Compound & Space group & Case & Theory & Remark & Result \\
\hline
Cu3SbTe4 & I-42m & interstitial S & r2SCAN+rVV10 & - & relaxation volume Ω$_{rel}$ of an interstitial sulfur atom 11.9 Å³; change in total magnetic moment of the cell on adding one S atom 0.00 μB \\
Cu3Ti-type Cu$_3$Sn & - & interstitial S (S$_{\mathrm{i}}$) & r2SCAN meta-GGA & - & relaxation volume Ω$_{rel}$ of an interstitial sulfur atom 34.3 Å³; change in total magnetic moment of the cell on adding one S atom 0.00 μB \\
orthorhombic Ta$_4$BTe$_8$ & Pbam, #55 & interstitial S (S$_{\mathrm{i}}$) & r2SCAN+rVV10 & - & relaxation volume Ω$_{rel}$ of an interstitial sulfur atom 25.4 Å³; change in total magnetic moment of the cell on adding one S atom 0.00 μB \\
tetragonal ZrNbAl$_6$ & P4/mmm, #123 & interstitial S (S$_{\mathrm{i}}$) & r2SCAN meta-GGA & - & relaxation volume Ω$_{rel}$ of an interstitial sulfur atom 14.0 Å³; change in total magnetic moment of the cell on adding one S atom 0.00 μB \\
Hf2Ta2C3 & C2/m & interstitial S & r2SCAN meta-GGA & with one C atom pushed out of its site & relaxation volume Ω$_{rel}$ of an interstitial sulfur atom 7.5 Å³ \\